DFT results

[r²SCAN] Y3MgAl2 (P-3m1, no. 164): enthalpy of formation = -0.36 eV/atom
[GGA-PBEsol] paramelaconite (Cu4O3): enthalpy of formation = -0.50 eV/atom
[r2SCAN+rVV10] InSn2Ge4Te8 (P-1, no. 2): enthalpy of formation = -0.08 eV/atom
[r2SCAN+rVV10] Cu16Mg7TiSn8Te32 (I-42m, no. 121): enthalpy of formation = -0.34 eV/atom
[HSE] LaAsTe (Pnma, no. 62): enthalpy of formation = -1.50 eV/atom
[r2SCAN+D4] ScSe3 (Cmcm): enthalpy of formation = -1.15 eV/atom
[r2SCAN+rVV10] CaPt2Zn2 (I4/mmm, no. 139): enthalpy of formation = -0.73 eV/atom
[optB86b-vdW] SiTe (Cmcm, no. 63): enthalpy of formation = 0.04 eV/atom
[r²SCAN] Ag3InF6 (P21/c, no. 14): enthalpy of formation = -1.83 eV/atom
[r²SCAN] PtCu24Al7 (Imm2, no. 44): enthalpy of formation = -0.19 eV/atom
[r²SCAN] Pt3B (P6/mmm): enthalpy of formation = -0.06 eV/atom
[r2SCANh] Bi3ScSi6O18 (P3, no. 143): enthalpy of formation = -2.64 eV/atom